Formula & System & Theory & Remark & Result \\
\hline
atomic I adsorbed on Ru(0001) precovered with 1.3 hfac per nm² & 1.59 nm² cell, hfac: hexafluoroacetylacetonate & rev-vdW-DF2 & this method missed its lab check on clean surfaces & binding energy to the surface (negative if bound) -3.73 eV \\
pristine m-HfO₂(-111) surface & band of the umbrella of CH3 bonded to Si (3 modes per cell) at the reacting site after the step SiMe3Cl → SiMe3* + Cl*, 1.3 nm² cell & DFT (PBEsol) & such values missed their lab check in r2SCAN+rVV10; the product may have lower forms & mean harmonic wavenumber weighted by IR intensity 1205 1/cm \\
Al2O3 on Si(001) & O atom (bonded to 2 Si at 1.72 to 1.75 Å and 1 Al at 1.99 Å; 5.5 Å from the defect's centre; 0.1 Å into the amorphous Al2O3 from the interface) at interstitial H (charge +1; 1.5 Å into the amorphous Al2O3 from the interface) in a stack & HSE06 hybrid DFT & one small model of the interface & ground-state intrinsic atomic orbital (IAO) charge on the oxygen atom -0.83 e \\
bare Si0.5Ge0.5(100), with buckled dimers (p(2×2)) & C atom (in C2H5; bonded to 3 H and C) of reacted ZnEt2 (split into C2H5Zn (on Ge) and C2H5 (on Si)), coverage 0.82 per nm² & HSE06 ΔSCF on r2SCAN+rVV10 geometries & its lab check passed, but had no case like this; one random arrangement of the alloy; other products may be lower & C 1s core-level binding energy (CLBE, from the surface's pre-adsorption vacuum level, aligned to one measured peak) 289.38 eV \\
W-decorated Σ5(001) twist GB in fcc-Rh & 1.38 solute atoms per nm² & r2SCAN meta-GGA & this method missed its lab check & segregation energy at the most stable site, relative to the most stable site in bulk Rh (negative = bound) -0.17 eV \\
dissociation of adsorbed Pt(cyclo[CCHCHCHCH])(CH₃)₃ into Pt(CH₃)₃* and cyclo[CCHCHCHCH]* on Pt(111) & - & optB88-vdW//rev-vdW-DF2 & the same calculation in rev-vdW-DF2 missed its lab check; an adsorbate's ring lies on the surface, and has nearly left its metal; a pose with a barely broken bond is lower; the saddle has no imaginary mode on a rigid slab & forward barrier Ea,fwd, referenced to the adsorbed reactant 0.21 eV \\
Si(111), with one H on each top Si atom & S atom (in SH; bonded to H, and to Si of the surface) of reacted atomic S (turned into SH (with H from the slab, on Si)), coverage 0.87 per nm² & PBEsol ΔSCF on r2SCAN+rVV10 geometries & not checked against measurements; other products may be lower & EB(S 2p3/2) − EB(S 2p3/2 of S bonded to 2 H in gas-phase H₂S) -2.98 eV \\
(101)-oriented alpha-cristobalite SiO₂ with 4.9 Q3 Si-OH surface sites per nm² & band of the skeletal bend at C bonded to three C and O (mixed with the skeletal bend at Hf bonded to two Cl and three O; rock of CH3 bonded to C; one mode per cell) at the reacting site after the step O-HfCl3* + tBuOH → O-HfCl2(OtBu)* + HCl (earlier: HfCl4 binds at O-H and loses Cl as HCl), 1.6 nm² cell & DFT (PBEsol) & not checked against measurements; the product may have lower forms & surface-normal component of the infrared intensity per cell 0.5 km/mol \\